Simulation summary

Q: What does DFT-LDA give for a neutral native Sb interstitial in Ga6P3As2Sb in #25 (24-site supercell)?
A: The calculated highest occupied to lowest unoccupied eigenvalue gap is 0.000 eV.